{"formula": "Ni₂Pd₄Co₃In₃", "sg": "P3m1, No. 156", "xc": "vdW-DF-C09", "remark": "doubtful: it includes the strain energy of another functional's geometry", "heat of formation [eV atom⁻¹]": 0.0}
{"formula": "FeNb₂TeS₅", "sg": "Cm, No. 8", "xc": "r2SCAN+rVV10", "heat of formation [eV atom⁻¹]": -0.9}
{"formula": "PbZn₂SnS₄", "sg": "Pmmm, No. 47", "xc": "DFT (r2SCAN)", "heat of formation [eV atom⁻¹]": -0.4}
{"formula": "HgGe₃C₂", "sg": "P3m1, No. 156", "xc": "DFT (r2SCAN)", "heat of formation [eV atom⁻¹]": 1.0}